Simulation summary

[PBEsol] orthorhombic Al5CoCu2Rh2 (Amm2), (0 1 0)-oriented surface, 4.2 Å slab: surface formation energy = 1.7 J/m²
[r2SCAN+D3(BJ)] monoclinic Br2I4Rb2Tc (C2/m), (1 1 0)-oriented surface, 12.3 Å slab: surface formation energy = 0.2 J/m²